tetragonal CoNiP (P4/nmm, No. 129) was studied in r2SCAN, where its mean Bader charge (Co) equals 0.33 e, its mean Bader charge (Ni) equals 0.10 e and its mean Bader charge (P) equals -0.43 e.
Within r2SCAN, trigonal Nb3Mn7FeIn (P3m1, No. 156) is found to have a nearest neighbours (Mn–Fe) of 2.42 Å, a nearest neighbours (Mn–Mn) of 2.43 Å, a nearest neighbours (Nb–Mn) of 2.85 Å, a nearest neighbours (Nb–Nb) of 2.85 Å and a nearest neighbours (Mn–In) of 2.91 Å.